First-principles data

| formula | case | theory | remark | lowest of the three vibrational frequencies of S (host atoms fixed) [cm⁻¹] | wavenumber ν̃ of the second highest of three localised sulfur vibrations in a static lattice [cm⁻¹] | highest of the three vibrational frequencies of S (host atoms fixed) [cm⁻¹] |
|---|---|---|---|---|---|---|
| surface-bound S atom on a slab of Al₃Sc(111) with Al and Sc in the top layer | 1.1 × 10¹⁴ S atoms/cm², lowest-energy position | rev-vdW-DF2 | - | 194 | 199 | 295 |
| subsurface interstitial S under the Ni/Si-terminated NiSi(111) surface | axes b < a < c, 1.3 S atoms/nm², most stable site 2.15 to 4.3 Å deep | rev-vdW-DF2 | a host atom moved far off its site; metastable, as a structure with a displaced host atom lies over 1 eV lower | 194 | 326 | 422 |